With r2SCAN+U+rVV10, we obtain for VTl₂Br₄Cl₂ (C2/m) a first-neighbor distance r(V–Cl) of 2.23 angstrom, a first-neighbor distance r(V–Br) of 2.53 angstrom and a first-neighbor distance r(Tl–Br) of 3.30 angstrom. With r2SCAN, we obtain for AlLaSe₂ (Pm) a C44 of 45.9 GPa, a C55 of 37.3 GPa, a C66 of 49.9 GPa, a C15 of -5.9 GPa, a C25 of -2.6 GPa and a C35 of -4.6 GPa.